According to HSE, Ga substituting for Al (4-fold site) in CaAgAl6 (space group P4/mmm) (1 in 24) has a density of states within about 0.4 eV of the Fermi level of 0.218 states/eV per atom. According to MN15-L, a Pd dopant on a Pt site in cubic RhPt₃ (space group Pm3̄m) (x_Pd = 16.7%) has a density of states within about 0.4 eV of the Fermi level of 1.512 states/eV per atom. At the r²SCAN level, tetragonal HfMnPd₆ (space group P4/mmm) shows a density of states within about 0.4 eV of the Fermi level of 0.636 states/eV per atom, a spin polarisation near the Fermi level of 0.02 % and a largest spin moment on one atom of 4.340 μB. At the r²SCAN level, neutral antisite Ta on the Ti sublattice in orthorhombic TiTaB₃ (space group Cmcm) (periodic cell with 50 atoms) shows a density of states within about 0.4 eV of the Fermi level of 0.189 states/eV per atom. At the PBEsol+D3(BJ) level, neutral antisite Hg on the Sn sublattice in monoclinic Cu₂HgSnSe₃Te (space group Cm) (periodic cell with 32 atoms) shows a density of states within about 0.4 eV of the Fermi level of 0.369 states/eV per atom. At the DFT-LDA level, orthorhombic La₄AlSn₃ (space group Pmm2) shows a density of states within about 0.4 eV of the Fermi level of 0.845 states/eV per atom. At the optB88-vdW level, hexagonal YSi₂ (space group P6/mmm) shows a density of states within about 0.4 eV of the Fermi level of 0.535 states/eV per atom. At the optB88-vdW level, monoclinic Ti₃Ta₂Nb₂N₇ (space group Cm) shows a density of states within about 0.4 eV of the Fermi level of 0.511 states/eV per atom. According to HSE12s, TaV2Ni (space group Ama2) has a density of states within about 0.4 eV of the Fermi level of 0.807 states/eV per atom. At the GGA-PBEsol level, a Cu dopant on a Zn site in trigonal Ba₃Au₂Zn₂P₄ (space group P3̄m1) (substitution level 1/8) shows a density of states within about 0.4 eV of the Fermi level of 0.134 states/eV per atom. According to HSE, PtSe (space group Fm-3m) has a density of states within about 0.4 eV of the Fermi level of 0.373 states/eV per atom. According to DFT-LDA, a neutral missing Ag atom (8-fold site) in tetragonal Ca₂Ag₃Ga₄Al (space group P4̄m2) (periodic cell with 30 atoms) has a density of states within about 0.4 eV of the Fermi level of 0.452 states/eV per atom.